Computed values

When CsTlNaYCl<sub>6</sub> (F-43m, no. 216) is calculated with DFT-LDA (remark: doubtful), the hole effective mass m<sub>h</sub>* harmonically averaged over directions is 1.567 m_e.

When V2Pt2Se5Te3 (P3m1) is calculated with r²SCAN+rVV10, the formation energy from the elements is -0.50 eV atom⁻¹.

When SnGe3Se3Te (Pm) is calculated with r²SCAN+rVV10, the volume per atom is 25.9 Å^3/atom.

We ran HSE06+D3 on AsNS<sub>2</sub>F<sub>6</sub> (C2/m, no. 12) and found that its computed direct band gap is 3.553 eV.

When Co<sub>2</sub>Ir<sub>2</sub>CuRu<sub>2</sub> (Pm, no. 6) is calculated with SevenNet-l3i5 (machine-learned potential), the lowest zone-centre optic mode frequency (negative when imaginary) is 25.76 cm⁻¹.

When InGaP<sub>2</sub> (P3m1, no. 156) (biaxial ε<sub>∥</sub> = +1.5%, (0001) plane) is calculated with GFN1-xTB (tight binding), the energy difference ΔE with respect to the unstrained lattice is 4.641 meV atom⁻¹ and the mean in-plane stress (negative in compression) is 2.025 GPa.

We ran HSE06 hybrid DFT on B<sub>2</sub>Al<sub>3</sub>N<sub>4</sub>P (I-4m2, no. 119) and found that its computed band-gap energy is 2.14 eV.

When Y2PdGe6 (Amm2) is calculated with GGA-PBEsol, the formation energy from the elements is -0.59 eV atom⁻¹.